Calculated properties

## MgZnO₂ (Pmc2₁) with 12.5% W substitution for Mg (2.6×10²¹ cm⁻³), non-SOC calculation, ordered alloy host at its undoped r2SCAN lattice constants, periodic neutral impurity array
LAK on r2SCAN geometries results
remark: not checked against measurements; the host is distorted throughout the cell; one dopant per cell can't show mixed charge states
number of mobile carriers per dopant in the bands of the host: 0.00

## B-doped InP (F-43m, 3.1×10²⁰ cm⁻³, 1.56% of In sites substituted), periodic doping, neutral charge state, lattice vectors held at pristine r2SCAN+rVV10 values, SOC off
TASK on r2SCAN geometries results
remark: not checked against measurements
number of mobile carriers per dopant in the bands of the host: 0.00

## In₂O₃ (Ia-3) doped with bismuth to 9.5×10²⁰ cm⁻³ (3.12% of the indium sites), neutral dopant in a periodic supercell, site coordinated by 6 O, undoped r2SCAN lattice parameters, site symmetry -3, without SOC
DFT (r2SCAN) results
remark: not checked against measurements; another form is close in energy, and other methods may prefer it; one dopant per cell can't show mixed charge states
number of mobile carriers per dopant in the bands of the host: 0.00

## Cd-doped 4H-SiC (P6₃mc, 3.0×10²¹ cm⁻³, 6.25% of C sites substituted), periodic supercell, dopant charge state q = 0, h site next to 4 Si, undoped r2SCAN cell parameters, site point group 3m, SOC not included
LAK on r2SCAN geometries results
remark: not checked against measurements; the structure may be peculiar to so small a cell; another form is close in energy, and other methods may prefer it; one dopant per cell can't show mixed charge states
number of mobile carriers per dopant in the bands of the host: 0.00

## Pb-doped 3C-SiC (F-43m) with 6.25% of the Si sites substituted (3.0×10²¹ cm⁻³), without spin-orbit coupling, periodic arrangement of neutral dopant atoms, undoped bulk r2SCAN cell dimensions
DFT (r2SCAN) results
remark: not checked against measurements
number of mobile carriers per dopant in the bands of the host: 0.00

## Tl-doped InP (F-43m, 6.1×10²⁰ cm⁻³, 3.12% of In sites substituted), periodic doping, neutral charge state, lattice vectors held at pristine r2SCAN+rVV10 values, SOC off
HSE06 on r2SCAN geometries results
remark: not checked against measurements
number of mobile carriers per dopant in the bands of the host: 0.00
computed undoped band-gap energy Eg0: 1.393 eV
computed Eg between filled and empty bands (doped supercell, sampled k-points): 1.334 eV

## 3C-SiC (F-43m) with Cd on 3.12% of the C sites (1.5×10²¹ cm⁻³), periodic array of neutral dopants, at the undoped r2SCAN lattice, no spin-orbit coupling
HSE06 on r2SCAN geometries results
remark: not checked against measurements; one dopant per cell can't show mixed charge states
number of mobile carriers per dopant in the bands of the host: 0.00

## diamond (Fd-3m structure) in which thallium substitutes for 1.56% of the carbon atoms (2.8×10²¹ impurities per cubic centimeter), without spin-orbit coupling, periodic arrangement of neutral dopant atoms, undoped bulk r2SCAN cell dimensions
DFT (r2SCAN) results
remark: not checked against measurements; one dopant per cell can't show mixed charge states
number of mobile carriers per dopant in the bands of the host: 0.00

## GaAs (F-43m) with Hf on 1.56% of the Ga sites (3.4×10²⁰ cm⁻³), periodic array of neutral dopants, at the undoped r2SCAN lattice, no spin-orbit coupling
LAK on r2SCAN geometries results
remark: not checked against measurements; one dopant per cell can't show mixed charge states
number of mobile carriers per dopant in the bands of the host: 0.00

## P63mc phase of GaN incorporating 2.7×10²¹ B atoms per cm³ in place of 6.25% of its Ga atoms, without spin-orbit coupling, periodic arrangement of neutral dopant atoms, undoped bulk r2SCAN cell dimensions
LAK on r2SCAN geometries results
remark: not checked against measurements
number of mobile carriers per dopant in the bands of the host: 0.00

## c-Ge (Fd-3m) at a substitutional O doping level of 6.8×10²⁰ cm⁻³ (atomic fraction 1.56%), periodic array of neutral dopants, at the undoped r2SCAN lattice, site symmetry mm2, no spin-orbit coupling, conduction band edge taken at L
HSE06 on r2SCAN geometries results
remark: not checked against measurements; another form is close in energy, and other methods may prefer it; one dopant per cell can't show mixed charge states
number of mobile carriers per dopant in the bands of the host: 0.00

## AlN (P63mc) with As on 2.78% of the N sites (1.3×10²¹ cm⁻³), periodic array of neutral dopants, at the undoped r2SCAN lattice, no spin-orbit coupling
DFT (r2SCAN) results
remark: not checked against measurements
number of mobile carriers per dopant in the bands of the host: 0.00

## Te-doped AlN (P63mc, 1.39% of N sites substituted, 6.7×10²⁰ cm⁻³), neutral dopant superlattice, lattice fixed at the undoped r2SCAN value, Cs site, without SOC
LAK on r2SCAN geometries results
remark: not checked against measurements; one dopant per cell can't show mixed charge states
number of mobile carriers per dopant in the bands of the host: 0.00

## Zn-doped 4H-SiC (P6₃mc, 1.3×10²¹ cm⁻³, 2.78% of C sites substituted), periodic supercell, dopant charge state q = 0, h site next to 4 Si, undoped r2SCAN cell parameters, site point group 3m, SOC not included
LAK on r2SCAN geometries results
remark: not checked against measurements; another form is close in energy, and other methods may prefer it; one dopant per cell can't show mixed charge states
number of mobile carriers per dopant in the bands of the host: 0.00

## InAlP₂ (P-4m2) with Ge replacing 3.12% of the P atoms, i.e. 6.8×10²⁰ Ge atoms per cm³, non-SOC calculation, ordered alloy host at its undoped r2SCAN lattice constants, periodic neutral impurity array
LAK on r2SCAN geometries results
remark: not checked against measurements; one dopant per cell can't show mixed charge states
number of mobile carriers per dopant in the bands of the host: 0.00

## HfS2 (P-3m1) with Re on 11.1% of the Hf sites (1.7×10²¹ cm⁻³), bulk layered crystal, periodic array of neutral dopants, at the undoped r2SCAN+rVV10 lattice, no spin-orbit coupling
LAK on r2SCAN+rVV10 geometries results
remark: not checked against measurements; one dopant per cell can't show mixed charge states
number of mobile carriers per dopant in the bands of the host: 0.00